Computed values

formula; symmetry; system; theory; remark; result
OsAl; Pm-3m; free-standing (110) slab, 1.91 nm thick,, number of atomic layers N = 9; RPBE on rescaled r²SCAN geometries; this method missed its lab check on elements' work functions; WF 4.74 eV
one Sc atom on a free-standing octahedral (1T) TiS2 monolayer missing one S atom from the upper face and a nearest S atom from the lower face; -; as adsorbed, periodic sheet model with 46 atoms; r²SCAN+rVV10; -; work function Φ from the vacuum level on the atom's side 4.86 eV
TiSi2; Fddd; free-standing (001) slab, 2.98 nm thick,, a < b < c setting, 14 atomic planes, ordered F adatoms on the top face, coverage 5.1 nm⁻²; r2SCAN; this method missed its lab check on elements' work functions; (Φ_top + Φ_bottom)/2 4.68 eV
(010) surface of NiSi (indexed in Pnma with b as the shortest axis), initially clean, following adsorption of 7.1 nitrogen atoms per nm²; -; cell area 1.13 nm²; rev-vdW-DF2//r²SCAN+rVV10; "a rebuilt layer, which a real surface needn't reach; the starting surface has a lower form"; "surface work function 4.92 eV; change in work function from the unmodified surface 0.05 eV"
TaAs; I4_1md; free-standing (001) slab, 2.34 nm thick,, 16 atomic layers thick, inequivalent surfaces, Ta termination on top; RPBE on rescaled r²SCAN geometries; "this method missed its lab check on elements' work functions; the relaxation wasn't fully converged"; (Φ_top + Φ_bottom)/2 4.46 eV
initially bare W(110), after adsorbing 7.1 Br per nm²; -; 0.85 nm² cell; rev-vdW-DF2//r²SCAN+rVV10; r2SCAN+rVV10 missed its lab check on level shifts; "surface work function 4.33 eV; change in work function from the unmodified surface -0.67 eV"
an adlayer of CH3CH(CH2)CH3 on Al/Cu-terminated θ-CuAl2(101); -; 1.41 nm² cell; rev-vdW-DF2; the surface itself rearranges; "electron work function at a surface coverage of 5.0 nm⁻² 3.90 eV; average Bader charge per adsorbate at a coverage of 5.0 nm⁻² -0.67 e; electron work function at a surface coverage of 5.7 nm⁻² 3.90 eV; average Bader charge per adsorbate at a coverage of 5.7 nm⁻² -0.67 e"
TaP; I41md; free-standing 1.7 nm diameter [100] nanowire, 48 atoms per repeat, as Ta24P24; RPBE on rescaled r²SCAN geometries; this method missed its lab check on elements' work functions; WF 4.05 eV
Cu3Al; Pmmn; free-standing (100) slab, 1.47 nm thick,, 7 atomic layers, a and b labelled so that a is the shorter; PBEsol on rescaled r²SCAN geometries; this method missed its lab check on elements' work functions; WF 4.88 eV
initially bare Rh(111), after adsorbing 1.3 F per nm²; -; 0.75 nm² cell; r²SCAN+rVV10; "its electronic state is in doubt; r2SCAN+rVV10's magnetism here may be an artefact; this method missed its lab check on level shifts"; "surface work function 5.47 eV; change in work function from the unmodified surface 0.23 eV"
NbSi2; P6222; free-standing 0.87 nm diameter [0001] nanowire, 27 atoms per repeat, as Nb9Si18; r2SCAN; "this method missed its lab check on elements' work functions; partly reconstructed from the ideal cut; magnetic here, unlike the bulk, perhaps spuriously"; WF 4.24 eV
WC; P-6m2; free-standing 1.28 nm thick (0001) film, 9 atomic layers, both faces W-terminated, with 6.8 H atoms/nm² adsorbed in an ordered layer on the top face; PBEsol on rescaled r²SCAN geometries; this method missed its lab check on elements' work functions; (Φ_top + Φ_bottom)/2 4.71 eV
CoSi2(111) with an Si-Co-Si surface trilayer, originally bare, with an adsorbed Br density of 12.8 atoms nm⁻²; -; cell area 1.10 nm²; RPBE//r²SCAN+rVV10; a rebuilt layer, which a real surface needn't reach; "surface work function 4.80 eV; change in work function from the unmodified surface -0.25 eV"
Cp/Ir(100); -; A = 1.86 nm²; rev-vdW-DF2; -; "electron work function at a surface coverage of 0.5 nm⁻² 5.22 eV; average Bader charge per adsorbate at a coverage of 0.5 nm⁻² -0.10 e; electron work function at a surface coverage of 1.1 nm⁻² 4.74 eV; average Bader charge per adsorbate at a coverage of 1.1 nm⁻² -0.15 e; electron work function at a surface coverage of 1.6 nm⁻² 4.36 eV; average Bader charge per adsorbate at a coverage of 1.6 nm⁻² -0.20 e"
adlayer of Cp on Al-terminated D023-ZrAl3(110); -; A = 1.47 nm²; rev-vdW-DF2; -; "electron work function at a surface coverage of 4.8 nm⁻² 4.06 eV; average Bader charge per adsorbate at a coverage of 4.8 nm⁻² -0.84 e"
CHC adsorbates on η2-CuAl(001) with Al/Cu termination, b < c < a axis convention; -; A = 1.23 nm²; rev-vdW-DF2; -; "electron work function at a surface coverage of 0.8 nm⁻² 3.99 eV; average Bader charge per adsorbate at a coverage of 0.8 nm⁻² -1.06 e"
Ni2Al3; P-3m1; free-standing (10-10) slab, 1.11 nm thick,, 10 atomic layers, symmetric Al termination; r2SCAN; this method missed its lab check on elements' work functions; WF 4.03 eV
PtAl2; Fm-3m; free-standing 1.08 nm thick (100) film, 7 atomic layers, both faces Al-terminated; r2SCAN; this method missed its lab check on elements' work functions; WF 3.97 eV
TaN; Fm-3m; free-standing (100) slab, 0.88 nm thick,, number of atomic layers N = 4; RPBE on rescaled r²SCAN geometries; this method missed its lab check on elements' work functions; WF 2.89 eV
TaC; Fm-3m; free-standing [110] nanowire (d = 1.27 nm), 36 atoms per unit cell, composition Ta18C18; RPBE on rescaled r²SCAN geometries; this method missed its lab check on elements' work functions; WF 4.46 eV
RhSi; Pnma; free-standing [100] nanowire (d = 0.94 nm), 28 atoms per unit cell, composition Rh14Si14; r2SCAN; "this method missed its lab check on elements' work functions; partly reconstructed from the ideal cut"; WF 4.66 eV
initially bare ZrN(100), after adsorbing 4.8 Cl per nm²; -; 0.84 nm² cell; rev-vdW-DF2//r²SCAN+rVV10; -; "surface work function 5.73 eV; change in work function from the unmodified surface 3.01 eV"
MoP; P-6m2; free-standing [2-1-10] nanowire (d = 1.91 nm), 64 atoms per unit cell, composition Mo32P32; RPBE on rescaled r²SCAN geometries; this method missed its lab check on elements' work functions; WF 4.35 eV
IrAl; Pm-3m; free-standing 5.08 nm thick (110) film, 24 atomic layers; PBEsol on rescaled r²SCAN geometries; this method missed its lab check on elements' work functions; WF 5.13 eV